Computed values

We ran r2SCAN+U on Mn₂(SO₄)(OH)₂ in C2/c, no. 15 and found that its average Mn vibrational frequency ω_av is 180 cm⁻¹, its average H vibrational frequency ω_av is 1693 cm⁻¹, its average S vibrational frequency ω_av is 678 cm⁻¹ and its average O vibrational frequency ω_av is 473 cm⁻¹. We ran DFT-r2SCAN on Ir₅Sn₇ in I4mm, no. 107 and found that its average Ir vibrational frequency ω_av is 115 cm⁻¹ and its average Sn vibrational frequency ω_av is 142 cm⁻¹. When SnSiO₃ in R3̄, no. 148 is calculated with r2SCAN+rVV10, the average Sn vibrational frequency ω_av is 143 cm⁻¹, the average Si vibrational frequency ω_av is 519 cm⁻¹ and the average O vibrational frequency ω_av is 539 cm⁻¹. We ran DFT-r2SCAN on YCuSeS in P3m1 and found that its average Y vibrational frequency ω_av is 140 cm⁻¹, its average Cu vibrational frequency ω_av is 110 cm⁻¹, its average Se vibrational frequency ω_av is 154 cm⁻¹ and its average S vibrational frequency ω_av is 245 cm⁻¹. We ran DFT-r2SCAN on NbRhGe in F4̄3m, no. 216 and found that its average Nb vibrational frequency ω_av is 201 cm⁻¹, its average Rh vibrational frequency ω_av is 190 cm⁻¹ and its average Ge vibrational frequency ω_av is 186 cm⁻¹. When C6H6AgClO4 in Cmcm is calculated with r2SCAN+rVV10, the average Ag vibrational frequency ω_av is 63 cm⁻¹, the average H vibrational frequency ω_av is 1673 cm⁻¹, the average C vibrational frequency ω_av is 824 cm⁻¹, the average O vibrational frequency ω_av is 465 cm⁻¹ and the average Cl vibrational frequency ω_av is 635 cm⁻¹. When KRhF6 in R-3 is calculated with DFT-r2SCAN, the average K vibrational frequency ω_av is 99 cm⁻¹, the average Rh vibrational frequency ω_av is 285 cm⁻¹ and the average F vibrational frequency ω_av is 299 cm⁻¹. When La₃AlS₆ in Cmc2₁, no. 36 is calculated with r2SCAN+rVV10, the average La vibrational frequency ω_av is 111 cm⁻¹, the average Al vibrational frequency ω_av is 327 cm⁻¹ and the average S vibrational frequency ω_av is 226 cm⁻¹. When La5Ru3Al2 in I213 is calculated with DFT-r2SCAN, the average La vibrational frequency ω_av is 89 cm⁻¹, the average Ru vibrational frequency ω_av is 96 cm⁻¹ and the average Al vibrational frequency ω_av is 243 cm⁻¹. We ran DFT-r2SCAN on monoclinic ZnSiO₃ pyroxene and found that its average Zn vibrational frequency ω_av is 179 cm⁻¹, its average Si vibrational frequency ω_av is 590 cm⁻¹ and its average O vibrational frequency ω_av is 512 cm⁻¹. We ran r2SCAN+U on CuCoCrO₄ in P4₁22, no. 91 and found that its average Cu vibrational frequency ω_av is 162 cm⁻¹, its average Co vibrational frequency ω_av is 340 cm⁻¹, its average Cr vibrational frequency ω_av is 321 cm⁻¹ and its average O vibrational frequency ω_av is 504 cm⁻¹. When SrCo₄O₈ in C2/m, no. 12 is calculated with r2SCAN+U, the average Sr vibrational frequency ω_av is 118 cm⁻¹, the average Co vibrational frequency ω_av is 356 cm⁻¹ and the average O vibrational frequency ω_av is 505 cm⁻¹. When Na₂Cu(NO₃)₄ in P2₁/c, no. 14 is calculated with DFT-r2SCAN, the average Na vibrational frequency ω_av is 160 cm⁻¹, the average Cu vibrational frequency ω_av is 201 cm⁻¹, the average N vibrational frequency ω_av is 938 cm⁻¹ and the average O vibrational frequency ω_av is 480 cm⁻¹. When SmBi₂O₄Br in P4/mmm, no. 123 is calculated with DFT-r2SCAN, the average Sm vibrational frequency ω_av is 136 cm⁻¹, the average Bi vibrational frequency ω_av is 112 cm⁻¹, the average O vibrational frequency ω_av is 385 cm⁻¹ and the average Br vibrational frequency ω_av is 81 cm⁻¹. We ran DFT-r2SCAN on MgPdPt₂O₆ in Cmmm, no. 65 and found that its average Mg vibrational frequency ω_av is 240 cm⁻¹, its average Pd vibrational frequency ω_av is 222 cm⁻¹, its average Pt vibrational frequency ω_av is 203 cm⁻¹ and its average O vibrational frequency ω_av is 528 cm⁻¹. When DyCoSn₂ in P1̄, no. 2 is calculated with DFT-r2SCAN, the average Dy vibrational frequency ω_av is 84 cm⁻¹, the average Co vibrational frequency ω_av is 177 cm⁻¹ and the average Sn vibrational frequency ω_av is 125 cm⁻¹. We ran DFT-r2SCAN on ScAlWO₆ in P3̄1c, no. 163 and found that its average Sc vibrational frequency ω_av is 243 cm⁻¹, its average Al vibrational frequency ω_av is 407 cm⁻¹, its average W vibrational frequency ω_av is 186 cm⁻¹ and its average O vibrational frequency ω_av is 482 cm⁻¹. When Bi₃TiNbO₉ in P2₁, no. 4 is calculated with DFT-r2SCAN, the average Bi vibrational frequency ω_av is 96 cm⁻¹, the average Ti vibrational frequency ω_av is 317 cm⁻¹, the average Nb vibrational frequency ω_av is 249 cm⁻¹ and the average O vibrational frequency ω_av is 389 cm⁻¹. When RuZn₃ in I4/mmm, no. 139 is calculated with DFT-r2SCAN, the average Ru vibrational frequency ω_av is 155 cm⁻¹ and the average Zn vibrational frequency ω_av is 163 cm⁻¹. We ran r2SCAN+U on AgMgCo₂F₈ in Amm2, no. 38 and found that its average Ag vibrational frequency ω_av is 143 cm⁻¹, its average Mg vibrational frequency ω_av is 336 cm⁻¹, its average Co vibrational frequency ω_av is 214 cm⁻¹ and its average F vibrational frequency ω_av is 274 cm⁻¹. We ran DFT-r2SCAN on Na₂CoSe₂ in Ibam, no. 72 and found that its average Na vibrational frequency ω_av is 138 cm⁻¹, its average Co vibrational frequency ω_av is 169 cm⁻¹ and its average Se vibrational frequency ω_av is 123 cm⁻¹. When Cu₂FeSnS₄ in P4̄2m, no. 111 is calculated with DFT-r2SCAN, the average Cu vibrational frequency ω_av is 116 cm⁻¹, the average Fe vibrational frequency ω_av is 176 cm⁻¹, the average Sn vibrational frequency ω_av is 137 cm⁻¹ and the average S vibrational frequency ω_av is 262 cm⁻¹. We ran r2SCAN+U+rVV10 on Cs₃Mo₂Br₉ in P6₃/mmc, no. 194 and found that its average Cs vibrational frequency ω_av is 52 cm⁻¹, its average Mo vibrational frequency ω_av is 175 cm⁻¹ and its average Br vibrational frequency ω_av is 106 cm⁻¹. When UGeO₄ in I4₁/a, no. 88 is calculated with r2SCAN+U, the average U vibrational frequency ω_av is 125 cm⁻¹, the average Ge vibrational frequency ω_av is 291 cm⁻¹ and the average O vibrational frequency ω_av is 440 cm⁻¹.